First-principles data

| formula | space group | system | method | result |
|---|---|---|---|---|
| triclinic AlBr3Cl6Hg4Tl2 | P-1 | - | HSEsol, of the electrons alone, at long wavelengths | n_max − n_min 0.366; index of refraction (n) 1.903 |
| tetragonal MoRe | P42/mmc | - | DFT (r2SCAN) | net spin moment 0.00 Bohr magnetons per atom |
| Ho14Ni3Ga3 | P42/nmc | - | DFT (r2SCAN) | ωp,min over all directions 0.68 eV; ħω_p (largest principal component) 1.44 eV; Fermi velocity vF 1.67 10⁵ m/s; resistivity scaling figure of merit ρ0 × λ 61.0 10⁻¹⁶ Ω m²; ρλ along the best axis 46.7 10⁻¹⁶ Ω m²; resistivity scaling figure of merit ρ0 × λ (worst axis) 155.4 10⁻¹⁶ Ω m² |
| trigonal BiMo2O8Rb | P-3m1 | (0001) surface plane | DFT (r2SCAN) | surface energy σ 0.19 J/m² |